We ran r2SCAN on MnPt7Ge2 in I4/mmm and found that its modulus of rigidity (G) is 63 GPa and its Young's modulus is 171 GPa.
When YMnB4 in Pbam is calculated with r2SCAN, the net spin moment is 0.00 Bohr magnetons per atom.
When M-fergusonite samarium orthoniobate is calculated with r2SCAN, the heat of formation is -3.44 eV per atom.
When Al3AsSe3 in Cm is calculated with r²SCAN+rVV10, the volumetric mass density is 3.86 g/cm³, the energy relative to competing phases is 13 meV atom⁻¹ and the cohesive energy is 4.07 eV per atom.